MS1 gives AuBi2Pt in R-3m, #166 a density of states within about 0.4 eV of the Fermi level of 0.415 states/eV per atom. HSE06 hybrid DFT gives O7Pt2Tl2 pyrochlore a calculated widest gap near the Fermi level of 1.969 eV and a calculated gap between filled and empty levels of 1.969 eV. rMS-RPBEl predicts that a neutral scandium vacancy (16-fold site) in Ni7P4Sc3 in C2/m, #12 (28-atom cell, from the pure elements) (remark: doubtful: it includes the strain energy of another functional's geometry) has a formation energy of 3.94 eV. DFT-LDA gives a neutral lanthanum-on-magnesium antisite in LaMg2Si2 in I4/mmm, #139 (25-atom cell) a density of states within about 0.4 eV of the Fermi level of 0.480 states/eV per atom. HSE06 hybrid DFT predicts that the CrMoV2 (110) surface in Fm-3m, #225 (6.3 Å film) has a work function of 4.87 eV. GGA-PBEsol predicts that palladium incorporated on the yttrium sublattice (15-fold site) in Mn5Si3-type Si3Y5 (1 in 20) has a substitution energy of 1.31 eV. BEEF-vdW predicts that a neutral native strontium interstitial in Ge2SnSr2 in P4/mbm, #127 (30-atom cell, from the pure elements) (remark: doubtful: it includes the strain energy of another functional's geometry) has a formation energy of 2.16 eV. r2SCAN meta-GGA predicts that a thin film exposing the (010) face of As2Co2Ni3 (about 11 Å thick (on the ordered crystal's own axes), with Mn for the outermost Co) (remark: doubtful) has a work function of 3.80 eV. PBEsol+D3 gives a neutral S-on-Ga antisite (next to 1 Ga, 2 S and 1 Se) in a sheet of Ga2SeS (32-atom cell) a calculated widest gap near the Fermi level of 1.359 eV and a calculated gap between filled and empty levels of 0.366 eV. GGA-PBEsol predicts that arsenic incorporated on the oxygen sublattice (site 5 of 5) in B-type O3Y2 (1 in 18) has a net spin moment of the cell of 1 μB and a largest spin moment on one atom of 0.389 μB. GGA-PBEsol predicts that AgAuScY in P4mm, #99 (remark: without LO-TO splitting) has a highest zone-center phonon of 206 cm⁻¹. HSE06 hybrid DFT gives platinum incorporated on the gold sublattice (site 2 of 2) in Au3O4 in P2_1/c, #14 (1 in 12) (remark: doubtful: it includes the strain energy of another functional's geometry) a substitution energy of -1.52 eV.